When perovskite lanthanum tungsten nitride is calculated with r2SCAN+rVV10, the magnetic moment per atom is 0.00 Bohr magnetons per atom.